Calculated properties

Ta3WS6Se2 (space group Imm2), Sb substituting for Se, 1 in 4 by r²SCAN+D3(BJ) -> density of states within about 0.4 eV of the Fermi level 0.445 states/eV per atom
Al5CoNb (space group No. 123), point defect V_Nb (q = 0), 28-atom simulation cell by HSE06 -> density of states within about 0.4 eV of the Fermi level 0.283 states/eV per atom
alpha-cristobalite GeO2, point defect Co_Ge, substitution level 1/8 by PBEsol+SOC -> net spin moment of the cell 4.99 μB, largest spin moment on one atom 3.048 μB, largest orbital moment on one atom, in size 0.040 μB
BSe, point defect B_Se (q = 0) in a sheet, 36-atom simulation cell by HSE06 (remark: doubtful) -> work function 6.15 eV